MoVN2 (space group P-3m1, no. 164), neutral N interstitial, 36-atom simulation cell, with respect to the elemental phases by r2SCAN -> defect formation energy 3.00 eV
ordered Ta0.5Nb0.5P (space group Imm2, no. 44), neutral vacant P site (next to 4 Nb and 2 Ta), 36-atom supercell at -2% (001) epitaxial strain ({001} in tetragonal indexing), pure-element chemical potentials by PBEsol (remark: doubtful: it includes the strain energy of another functional's geometry) -> defect formation energy 4.44 eV
ordered Hf0.25Zr0.5Ti0.25O2 (space group I-4, no. 82), neutral vacant O site (4-fold site), 24-atom simulation cell, with respect to the elemental phases by PBE (remark: doubtful: it includes the strain energy of another functional's geometry) -> defect formation energy 5.33 eV
Si6C5Ge (space group P1, no. 1), neutral vacant Si site (site 2 of 6), 36-atom simulation cell, with respect to the elemental phases by PBEsol -> defect formation energy 5.72 eV